First-principles data

According to linear response in r²SCAN, rhombohedral PdAu3Be4 (space group R3) has a λ_ep of 0.61.